Computed values

[rev-vdW-DF2] the reaction Rh(CH2CHCHCH2)Cp(g) + 18 HCOOH(g) → Rh(s) + 27 CO(g) + 29/2 H2(g) + 9 H2O(g) (remark: this method missed its lab check, putting depositions too far uphill): ZPE-uncorrected reaction energy (electronic energies only) = 27.98 eV, Gibbs free energy change at 200 °C for gaseous reactants and products each at 1 bar = 2.24 eV, Gibbs free energy change at 300 °C for gaseous reactants and products each at 1 bar = -2.21 eV, Gibbs free energy change at 400 °C for gaseous reactants and products each at 1 bar = -6.66 eV